DFT results

| compound | case | theory | remark | result |
|---|---|---|---|---|
| isolated slab with 5 metal-atom layers built from bulk P21/c ZrO2 in the (100) orientation | bare | r2SCAN+rVV10 | not checked against measurements | mean cation–anion bond length in cation layer 1 (numbered from the higher-vacuum-level side) 2.086 Å; mean cation–anion bond length in cation layer 2 (numbered from the higher-vacuum-level side) 2.140 Å; mean cation–anion bond length in cation layer 3 (numbered from the higher-vacuum-level side) 2.142 Å; mean cation–anion bond length in cation layer 4 (numbered from the higher-vacuum-level side) 2.157 Å; mean cation–anion bond length in cation layer 5 (numbered from the higher-vacuum-level side) 2.054 Å |
| slab model of the orthorhombic Pca21 HfO2 (111) surface (free-standing, 5 cation layers) | polar axis c, with 5 H2O taken up on each face per 45 Å² cell | r2SCAN+rVV10 | not checked against measurements | average bond length d_avg in cation layer 1 counted from the face on the positive side of the polarization 2.114 Å; average bond length d_avg in cation layer 2 counted from the face on the positive side of the polarization 2.120 Å; average bond length d_avg in cation layer 3 counted from the face on the positive side of the polarization 2.122 Å; average bond length d_avg in cation layer 4 counted from the face on the positive side of the polarization 2.121 Å; average bond length d_avg in cation layer 5 counted from the face on the positive side of the polarization 2.125 Å |
| isolated slab with 8 metal-atom layers built from bulk P21/c Hf0.5Zr0.5O2 in the (-101) orientation | Hf and Zr in alternate planes, with 4 H2O taken up on each face per 35 Å² cell | r2SCAN+rVV10 | not checked against measurements | mean cation–anion bond length in cation layer 1 (numbered from the surface, average of the two faces) 2.134 Å; mean cation–anion bond length in cation layer 2 (numbered from the surface, average of the two faces) 2.131 Å; mean cation–anion bond length in cation layer 3 (numbered from the surface, average of the two faces) 2.132 Å; mean cation–anion bond length in cation layer 4 (numbered from the surface, average of the two faces) 2.133 Å |
| free-standing rutile (P42/mnm) TiO2(100) slab with 6 cation layers | at -2% biaxial strain, bare | r2SCAN+rVV10 | not checked against measurements | mean cation–anion bond length in cation layer 1 (numbered from the surface, average of the two faces) 1.879 Å; mean cation–anion bond length in cation layer 2 (numbered from the surface, average of the two faces) 1.931 Å; mean cation–anion bond length in cation layer 3 (numbered from the surface, average of the two faces) 1.940 Å |
| substrate-free film with 6 layers of cations cut parallel to (100) from a theta-phase Al2O3 crystal (C2/m) | indexed on a 11.8 × 2.9 × 5.6 Å cell, 2×1 cell, with 2 H2O taken up on each face per 33 Å² cell | r2SCAN+rVV10 | not checked against measurements | mean cation–anion bond length in cation layer 1 (numbered from the surface, average of the two faces) 1.843 Å; mean cation–anion bond length in cation layer 2 (numbered from the surface, average of the two faces) 1.850 Å; mean cation–anion bond length in cation layer 3 (numbered from the surface, average of the two faces) 1.850 Å |
| free-standing (0001) film of 5 cation layers cut from layered hexagonal (P63/mmc) GaN | indexed on a 3.3 × 3.3 × 4.7 Å cell, bare | r2SCAN+rVV10 | not checked against measurements | mean cation–anion bond length in cation layer 1 (numbered from the surface, average of the two faces) 1.933 Å; mean cation–anion bond length in cation layer 2 (numbered from the surface, average of the two faces) 1.942 Å; mean cation–anion bond length in cation layer 3 (numbered from the surface, average of the two faces) 1.940 Å |
| free-standing (11-20) film of 5 cation layers cut from hexagonal (P-3m1) La2O3 | indexed on a 3.9 × 3.9 × 6.1 Å cell, bare | r2SCAN+rVV10 | not checked against measurements | mean cation–anion bond length in cation layer 1 (numbered from the surface, average of the two faces) 2.330 Å; mean cation–anion bond length in cation layer 2 (numbered from the surface, average of the two faces) 2.460 Å; mean cation–anion bond length in cation layer 3 (numbered from the surface, average of the two faces) 2.456 Å |
| a free-standing (0001) film of 4 cation layers cut from wurtzite (P63mc) AlN | bare, faces named by its polarization as cut | r2SCAN+rVV10 | not checked against measurements; the film left that phase as it relaxed, and what it became depends on the search | average bond length d_avg in cation layer 1 counted from the face on the positive side of the polarization 1.811 Å; average bond length d_avg in cation layer 2 counted from the face on the positive side of the polarization 1.815 Å; average bond length d_avg in cation layer 3 counted from the face on the positive side of the polarization 1.815 Å; average bond length d_avg in cation layer 4 counted from the face on the positive side of the polarization 1.811 Å |